At the r2SCAN meta-GGA level, In2Cu (Fddd) shows an Im ε_inter at ħω = 0.5 eV of 161, an Im ε_inter at ħω = 0.75 eV of 78, an Im ε_inter at ħω = 1 eV of 51, an Im ε_inter at ħω = 1.25 eV of 46, an Im ε_inter at ħω = 1.5 eV of 41 and an Im ε_inter at ħω = 2 eV of 25.
According to r2SCAN meta-GGA, Ga9Ir2Ba (P6/mmm) has an Im ε_inter at ħω = 0.5 eV of 11, an Im ε_inter at ħω = 0.75 eV of 9.1, an Im ε_inter at ħω = 1 eV of 14, an Im ε_inter at ħω = 1.25 eV of 22, an Im ε_inter at ħω = 1.5 eV of 27 and an Im ε_inter at ħω = 2 eV of 40.